DFT results

Q: What does DFT-LDA give for tetragonal Ag2NaLiI4 (I-42m, no. 121) (remark: doubtful: it includes the strain energy of another functional's geometry)?
A: The E_form is -0.91 eV/atom.

Q: What does MS-B86bl give for triclinic BiInRb2IBr5 (P1, no. 1) (using the K2InBiIBr5 cell parameters)?
A: The theoretical E_g (direct) is 0.945 eV.

Q: What does GGA-PBEsol give for Cs2AgGaCl6 (Fm-3m)?
A: The min. optical phonon freq. at Γ (imag. as negative) is 52.41 cm⁻¹.

Q: What does HSE give for tetragonal RbK5OTe2 (I4mm, no. 107) (remark: doubtful: it includes the strain energy of another functional's geometry)?
A: The formation energy referenced to the Fm-3m phases of Rb6OTe2 and K6OTe2 is 2.277 meV/atom.

Q: What does optB86b-vdW give for double perovskite TaLaCa2O6?
A: The m_h* (harmonic average over directions) is 3.252 m₀.

Q: What does r²SCAN give for cubic Sc6Mg2BO (Fm-3m, no. 225) (remark: doubtful)?
A: The electrical resistivity at 300 K is 228.2 μΩ-cm.

Q: What does r²SCAN give for BeCdSn2SbAs3 (Cm)?
A: The volume per atom is 26.5 Å³ per atom.

Q: What does HSE give for monoclinic ZnAgIn2 (Pm, no. 6)?
A: The electronic DOS in a window of about ±0.2 eV centered on the Fermi energy is 0.288 states/eV per atom.